DFT results

[PET-MAD-S 1.6 (machine-learned potential)] Hf3TiSe8 (hafnium titanium selenide) (space group C2/m): bulk modulus B_0 = 54 GPa